Calculated properties

crystal, space group, system, method, remark, result
CsPdRbS2, "Imm2, No. 44", "(100) surface plane, film 11.0 angstroms in thickness", rVV10, -, theoretical energy gap 0.45 eV
Si8Ta2TiZr, "Amm2, No. 38", "neutral antisite titanium on the silicon sublattice (Ti(Si)) (next to 4 Si, 2 Ta and 2 Ti), simulation box of 36 atoms", DFT (PBEsol), doubtful: it relaxed to a cell whose proportions differ from the given one's by over 8%, density of states within about 0.4 eV of the Fermi energy 0.427 states/eV per atom